{"formula": "diamond cubic Si", "sg": "Fd-3m", "case": "Rh on Si's site, net spin 1 μB at charge 0 and 0 μB at charge -1", "xc": "DFT-HSE06", "remark": "such values missed their lab check", "emission FWHM at 0 K for hole capture in charge state -1 [eV]": 0.13}
{"formula": "TiH(NH2)F(ads) → Ti(NH2)F(ads) + H(ads) on TiN(100)", "xc": "non-spin-polarized r2SCAN+rVV10//rev-vdW-DF2", "remark": "the same calculation in rev-vdW-DF2 missed its lab check; these minima needn't be the lowest", "forward Eb with the local minimum just ahead of the TS on the path as initial state [eV]": 1.147, "intrinsic reverse barrier from the local minimum adjoining the transition state on the product side [eV]": 0.429}
{"formula": "amorphous Si3N4 with 4.3 NH2 and 4.3 NH per nm²", "case": "reaction N-H* + GeCl4 → N-GeCl3* + HCl, 1.16 nm² cell, gas at 10 Pa", "xc": "transition-state theory on rev-vdW-DF2//r2SCAN+rVV10", "remark": "this method missed its lab check on sticking probabilities; includes a surface proton's move; its edge-sharing tetrahedra may be unusually reactive; one patch of a glass that a learned potential made; the slab has a lower form", "Arrhenius activation energy of the reaction from the adsorbed state at 250 °C [eV]": 0.70, "log10(k/s⁻¹) from the adsorbed state at 250 °C": 5.4}
{"formula": "intermediate in the aqueous cleavage of the Si-F bond of Si(OSiH3)(OH)2-F (a cluster model of fluorinated SiO2) by OH⁻", "case": "3 further explicit waters, etchant at 1 mol/L, associative path; at this point: adduct", "xc": "B3LYP-D4/C-PCM", "d(Si–F) for the bond to the leaving group [angstrom]": 1.719}
{"formula": "OH-terminated amorphous SiO2 (4.1 OH nm⁻²)", "case": "Zr atom (in a molecule with no bond to the surface; bonded to 3 N and 5 C) of intact adsorbed ZrCp(NMe2)3, θ = 0.69 nm⁻²", "xc": "PBEsol ΔSCF on r2SCAN+rVV10 geometries", "remark": "not checked against measurements; one small patch, and a learned potential made the glass; the surface is metastable, as it has a lower form; at best metastable, as a reacted form is lower; less sure for a transition metal in a compound", "core-level Zr 3d5/2 binding-energy shift (relative to Zr bonded to 3 N and 5 C in gaseous ZrCp(NMe2)3) [eV]": 0.83}
{"formula": "CF4 on clean RuAl(110)", "case": "1.00 intact molecules per nm²", "xc": "r2SCAN+rVV10", "smallest interatomic distance between non-bonded adsorbate F and surface Ru atoms [angstrom]": 3.16, "largest change in C–F bond distance upon adsorption [angstrom]": 0.004}
{"formula": "gas-phase dissociative ionization e⁻ + AuMe2 → AuMe + CH3⁺ + 2 e⁻", "xc": "PBE0-D3(BJ)//ωB97X-D3(BJ)", "remark": "not checked against measurements", "thermodynamic threshold energy at 0 K [eV]": 11.12}
{"formula": "symmetric Σ51 (117) [1-10] tilt boundary in fcc copper", "xc": "DFT-PBEsol", "remark": "not checked against measurements; the cut leaves faces that lie above the crystal's plain ones", "work of separation, W_sep [J/m^2]": 3.20}
{"formula": "polar orthorhombic HfO2 (space group 29) with cation-site Be at 3.12% and compensating O vacancies on 1.56% of the O sublattice", "case": "(111) layer biaxially strained by +2%, one Hf31BeO63 quasirandom cell, no configurational averaging", "xc": "r2SCAN+rVV10", "remark": "not checked against measurements", "mean static dielectric constant at fixed strain": 23.1, "out-of-plane static relative permittivity of the film, strain-clamped": 22.9, "average high-frequency dielectric constant ε∞": 4.63, "clamped static relative permittivity along a (long axis)": 19.5, "ε22(0), electronic plus ionic, at fixed strain": 24.8, "εc at fixed strain (static, polar axis)": 25.0}
{"formula": "clean (0001) face of hexagonal-phase La2O3", "case": "reaction La* + 3 HCOOH(g) → La vacancy holding 3 H + La(HCOO)3(g) at a top La atom (originally bonded to 6 O), 1.20 nm^2 surface supercell", "xc": "ωB97M-V//r2SCAN+rVV10", "remark": "r2SCAN+rVV10 missed its lab check on which materials etch", "overall energy of reaction per atom etched [eV]": -1.36}
{"formula": "InGaZnO4 quenched into the amorphous state at 3 K ps⁻¹", "case": "In atom (neighbours O at 2.07, 2.13, 2.19, 2.22, 2.25 and 2.36 Å; nearest metal Ga at 3.17 Å; 2.63 Å from the defect) at interstitial H (charge +1; as a hydroxyl; nearest metals Zn at 2.4 Å, In at 2.6 Å, In at 2.7 Å, In at 2.8 Å and In at 2.8 Å)", "xc": "HSE06 ΔSCF on r2SCAN geometries", "remark": "not checked against measurements; a learned potential made the glass; without the cell's charged background, about 0.2 eV higher per unit of positive charge", "In 3d core-level shift (CLS) from the mean In binding energy in the pristine film [eV]": -0.08}
{"formula": "wurtzite-structure GaN with 41.7% of its cation sites occupied by Y", "case": "0 GPa, one Ga28Y20N48 quasirandom supercell, spatially uniform +P to −P switching through P6_3/mmc", "xc": "HSE06 on r2SCAN+rVV10 geometries", "remark": "not checked against measurements", "polarization switching barrier [meV per formula unit]": 182.3}
{"formula": "clean (110) facet of W", "case": "(cyclopentadienyl)tris(dimethylamido)hafnium adsorbed on a full inhibitor layer of 1-hexyne (bound by BuCCH → C6H9* + ½ H2; 5.4 per nm²), simulation cell cross-section 1.48 nm²", "xc": "r2SCAN+rVV10", "minimum molecule–inhibitor H–H distance [angstrom]": 2.30, "z(Hf, precursor) − z(top heavy atom, undisturbed layer) [angstrom]": 3.4, "net Bader charge of the adsorbed molecule [e]": 0.01}
{"formula": "cyclo[C(CH(CH3)2)CH2CH2CH(CH3)CHCH]_ad → cyclo[C(CH(CH3)2)CH2CH2C(CH3)CHCH]_ad + H_ad on the (10-15) surface of Ru", "xc": "rev-vdW-DF2", "dTS(C-H), breaking bond [angstrom]": 1.51, "rigid-slab imaginary frequency at the first-order saddle point, given as a positive number [cm^-1]": 735, "net QTAIM charge on the adsorbate in the transition state [e]": -0.24, "ZPE correction to the forward barrier [eV]": -0.14}
{"formula": "Zr5Ir3 intermetallic", "sg": "P6_3/mcm, #193", "case": "r2SCAN-relaxed structure", "xc": "DFT-PBEsol", "Sharvin conductance per unit area through the (0001) plane [×10¹⁵ S/m²]": 0.581, "Sharvin conductance per unit area through the (10-10) plane [×10¹⁵ S/m²]": 0.274, "Sharvin conductance per unit area through the (11-20) plane [×10¹⁵ S/m²]": 0.274, "Sharvin conductance per unit area through the (10-11) plane [×10¹⁵ S/m²]": 0.507}
{"formula": "Rb2SbBr6", "sg": "Fm-3m", "case": "r2SCAN structure", "xc": "DFT-PBEsol", "remark": "without dispersion, so weakly bound layers or chains may lie too far apart", "vF (Fermi-surface average) [×10⁵ m/s]": 2.68}
{"formula": "isolated neutral H–Br atom pair", "case": "state: lowest found, energy reference: free atoms", "xc": "scalar-relativistic LDA", "remark": "not checked against measurements", "interatomic potential at 0.25 Å [eV]": 447.8, "interatomic potential at 0.3 Å [eV]": 295.1, "interatomic potential at 0.35 Å [eV]": 205.3, "interatomic potential at 0.4 Å [eV]": 148.6, "interatomic potential at 0.45 Å [eV]": 110.3, "interatomic potential at 0.5 Å [eV]": 82.93}
{"formula": "BHI(a) → BI(a) + H(a) on the Mo(110) facet", "xc": "RPBE//rev-vdW-DF2", "remark": "not checked against measurements", "ΔEr (each adsorbed species calculated separately) [eV]": -0.06}
{"formula": "molybdenum phosphide (MoP)", "sg": "P-6m2, #187", "case": "isolated [10-10] wire in vacuum, 0.44 nm in diameter,, Mo3P3 per period, 6 atoms in total", "xc": "DFT-r2SCAN", "remark": "partly reconstructed from the ideal cut; magnetic here, unlike the bulk, perhaps spuriously; another spin state competes", "DOS at EF [states/(eV atom)]": 0.427}
{"formula": "V_Al at the fcc Al(210) surface", "case": "bulk-truncated surface", "xc": "DFT-r2SCAN", "remark": "not checked against measurements; this ideal face wouldn't be stable in equilibrium", "Vineyard attempt frequency along [001] [THz]": 35, "magnitude of the imaginary mode frequency at the saddle point for the hop along [001] [THz]": 1.9}
{"formula": "La3Ga4Cl", "sg": "I4/mcm", "case": "r2SCAN structure", "xc": "DFT-HSE06", "(ρ₀λ)_a, constant mean free path [×10⁻¹⁶ Ω m²]": 41.9, "ρλ along the c axis at constant λ [×10⁻¹⁶ Ω m²]": 27.9, "resistivity scaling figure of merit ρλ (constant-λ approximation, from orientation-averaged σ) [×10⁻¹⁶ Ω m²]": 35.9}
{"formula": "4-layer stack of BN in Ab Ba Ac Ca stacking", "case": "bottom-up stacking notation, uppercase anions", "xc": "rev-vdW-DF2", "remark": "not checked against measurements", "interlayer distance between the facing atomic planes of layers 1 and 2 from the bottom [angstrom]": 3.284, "interlayer distance between the facing atomic planes of layers 2 and 3 from the bottom [angstrom]": 3.260, "interlayer distance between the facing atomic planes of layers 3 and 4 from the bottom [angstrom]": 3.289}
{"formula": "gaseous Sn(hmds)2", "case": "name: bis(bis(trimethylsilyl)amido)tin", "xc": "r2SCAN-D4//ωB97X-D3(BJ)", "remark": "not checked against measurements", "IP_vert [eV]": 7.29, "adiabatic IE [eV]": 7.01, "VEA [eV]": 0.71, "adiabatic electron affinity (AEA) [eV]": 1.25, "vertical detachment energy of the anion [eV]": 1.52}
{"formula": "wurtzite GaN co-doped with Be (8.33% of cation sites) and Ge (8.33% of cation sites)", "case": "relaxed lattice parameters and positions (zero stress), one Ga40Be4Ge4N48 SQS, no configurational averaging", "xc": "DFT-HSE06", "remark": "not checked against measurements", "longitudinal sound velocity v33^D [km/s]": 8.19}
{"formula": "gaseous GeF4(PMe3)", "xc": "PBE0-D3(BJ)", "electric dipole moment [D]": 8.55, "ε_HOMO [eV]": -8.27, "calculated HOMO–LUMO gap [eV]": 7.60, "ZPVE [kJ/mol]": 325.8, "standard-state entropy at 298 K [J/(mol K)]": 469, "strongest infrared absorption peak, harmonic wavenumber [cm^-1]": 681}
{"formula": "epitaxial V strained to the in-plane lattice of Ta(110)", "xc": "rev-vdW-DF2", "remark": "the same calculation in r2SCAN+rVV10 missed its lab check on wetting; the program warned about an electronic state", "adsorption energy per atom of the first monolayer, free-atom reference (positive = exothermic) [eV]": 5.33}
{"formula": "the gas-phase dissociative electron attachment e⁻ + As(NH2) → As + NH2⁻", "xc": "r2SCAN-D4//ωB97X-D3(BJ)", "remark": "not checked against measurements; a ground state's spin is unsure", "thermodynamic threshold energy at 0 K [eV]": 2.07}
{"formula": "rock-salt MgO with 8 Sr for Mg in 16 formula units", "case": "one quasi-random cell, stress-free, space group P1", "xc": "DFT-PBEsol", "remark": "not checked against measurements", "lowest Γ-point optical phonon frequency (32-atom cell, no LO-TO splitting) [cm^-1]": 74, "highest Γ-point optical phonon frequency (32-atom cell, without LO-TO splitting) [cm^-1]": 566}
{"formula": "HfAl intermetallic", "sg": "Cmcm, #63", "case": "vacancies created by randomly removing Al atoms, 6.2 defects per 100 lattice sites, i.e. 12% of the Al sublattice", "xc": "DFT-PBEsol", "typical Al–Al NN distance [angstrom]": 2.58, "typical shortest Al–Hf distance for each Al atom [angstrom]": 2.82, "typical Hf–Hf NN distance [angstrom]": 3.13}
{"formula": "interstitial N solute at the symmetric tilt grain boundary of C11b WSi2 with boundary plane (103) and tilt axis [010]", "case": "1 solute atom per 1.00 nm²", "xc": "DFT-r2SCAN", "remark": "not checked against measurements", "E_seg at the most stable site, relative to a bulk WSi2 interstitial site (negative = bound) [eV]": -1.51}
{"formula": "amorphous indium gallium oxide with an atomic In:Ga ratio of 1:1", "case": "In atom (bonded to 5 O; 3.35 Å from the defect) at an O vacancy holding two H (charge +2; as one H on metal and a hydroxyl; the missing O was bonded to 1 In and 2 Ga; nearest metals In at 2.0 Å, Ga at 2.2 Å, Ga at 2.2 Å, Ga at 3.2 Å and In at 3.3 Å)", "xc": "DFT-r2SCAN", "remark": "not checked against measurements; a learned potential made the glass; the structure isn't a minimum in HSE06; without the cell's charged background, about 0.2 eV higher per unit of positive charge; with the core hole its sign may differ", "In 1s BE shift (initial state only) vs. mean In BE of the defect-free film [eV]": 0.64, "defect-induced initial-state shift in the In 1s binding energy of the same atom [eV]": 0.02}
{"formula": "amorphous gallium zinc oxide with an atomic Ga:Zn ratio of 1:2", "case": "Zn atom (neighbours O at 1.91, 1.93, 2.05 and 2.08 Å; nearest metal Zn at 2.92 Å; 4.96 Å from the defect) at an O vacancy holding one H (charge 0; as H on metal; the missing O was bonded to 2 Ga and 2 Zn; nearest metals Ga at 1.8 Å, Zn at 2.6 Å, Zn at 2.8 Å, Zn at 3.3 Å and Ga at 3.4 Å)", "xc": "DFT-r2SCAN", "remark": "not checked against measurements; a learned potential made the glass; the isotropic part lacks core polarization; this form is never the stable one in HSE06", "zinc-67 isotropic hyperfine constant [MHz]": -8.7, "zinc-67 principal hyperfine parameter A of smallest magnitude [MHz]": -8.2, "intermediate-magnitude principal value of the ⁶⁷Zn hyperfine tensor [MHz]": -8.7, "⁶⁷Zn HFC tensor principal value of greatest magnitude [MHz]": -9.2}